Computed values

| Crystal | Space group | Case | Theory | Remark | log10 of the phosphorus solubility (atoms per host atom) at 100 °C | log10 of the phosphorus solubility (atoms per host atom) at 400 °C | log10 of the phosphorus solubility (atoms per host atom) at 800 °C |
|---|---|---|---|---|---|---|---|
| Ta (elemental tantalum) | Im-3m | P(i) center, under 1 bar of P2, if no compound forms | PBEsol on rescaled r²SCAN geometries | not checked against measurements; beyond the dilute limit, so only a formal value | 3.4 | -0.1 | -1.7 |
| Co (cobalt metal) | Fm-3m | P bound to a monovacancy, ferromagnetic, vacancies in equilibrium, under 1 bar each of PH3 and H2, if no compound forms | PBEsol on rescaled RPBE geometries | not checked against measurements; beyond the dilute limit, so only a formal value | 19.7 | 11.6 | 8.0 |
| Ta2N (tantalum heminitride) | P-31m | P(i) center, P takes a site of N and pushes that atom out, under 1 bar of P2, if no compound forms | RPBE on rescaled r²SCAN geometries | not checked against measurements; the lowest interstitial has a host atom off its site, which may take a high barrier to reach; in the undisturbed crystal it would dissolve less, bind to vacancies more strongly and perhaps move faster | -28.3 | -17.9 | -13.1 |